Fe5Pt2PdNi2 (P4/mmm), ε_biax = -1.2% in the (100) plane
functional: GGA-PBEsol
remark: doubtful
strain energy: 5.013 meV/atom